| formula | space group | system | method | nearest-neighbor distance of H in bulk, q = +1 [Å] | Löwdin atomic charge on H in the bulk (q = +1) [e] |
|---|---|---|---|---|---|
| SiC | F-43m | interstitial H at the C core of the 30° Shockley partial, Burgers vector 1/6⟨112⟩, line along ⟨110⟩, glide plane (111), core structure: glide set, with its core atoms paired along the line, one defect per 12.3 Å of line | r2SCAN meta-GGA | 1.11 | 0.27 |